D019 MoIr3
functional: rMS-RPBEl
DOS within ~0.4 eV of EF: 0.591 states/eV per atom

ScCo4Sn2Ge4 (I-42m, No. 121)
functional: r²SCAN+rVV10
DOS within ~0.4 eV of EF: 0.484 states/eV per atom

δ′-niobium(III) nitride (P6_3/mmc, No. 194), niobium-site rhenium, substituted fraction x = 1/18
functional: TASK
DOS within ~0.4 eV of EF: 0.137 states/eV per atom

MgIn2P2 (P63/mmc), Si substituting for P, 1 in 16
functional: DFT-PBEsol
DOS within ~0.4 eV of EF: 0.145 states/eV per atom

ScZnSn (Pnma, No. 62)
functional: r²SCAN+D3(BJ)-ATM
DOS within ~0.4 eV of EF: 0.490 states/eV per atom

Mg2MnAu9 (P4/mmm, No. 123), neutral gold vacancy (site 1 of 4), 24-atom supercell
functional: DFT-HSE06
remark: doubtful
DOS within ~0.4 eV of EF: 0.230 states/eV per atom

MgLaPd2Zn (I-4m2)
functional: BEEF-vdW
DOS within ~0.4 eV of EF: 0.518 states/eV per atom

hexagonal yttrium disilicide, yttrium-site antimony, substituted fraction x = 1/8
functional: DFT-PBEsol
DOS within ~0.4 eV of EF: 0.522 states/eV per atom

YCu2O4 (I4_1/a, No. 88), yttrium-site zirconium, substituted fraction x = 1/4
functional: DFT-HSE06
DOS within ~0.4 eV of EF: 0.080 states/eV per atom
DOS spin polarization near EF: 99.94 %
net spin magnetisation per cell: 5 μ_B
largest local magnetic moment (spin contribution): 0.673 μ_B

tantalum disilicide (P3_112, No. 151), silicon-site tin, substituted fraction x = 1/18
functional: DFT-r2SCAN
DOS within ~0.4 eV of EF: 0.287 states/eV per atom

SrHg3 (P6_3/mmc, No. 194), strontium-site barium, substituted fraction x = 1/6
functional: DFT (LDA)
DOS within ~0.4 eV of EF: 0.452 states/eV per atom

Pd3In (Pm-3m, No. 221), indium-site iron, substituted fraction x = 1/8
functional: DFT-HSE06
DOS within ~0.4 eV of EF: 0.531 states/eV per atom
DOS spin polarization near EF: -8.54 %
net spin magnetisation per cell: 4.284 μ_B
largest local magnetic moment (spin contribution): 3.885 μ_B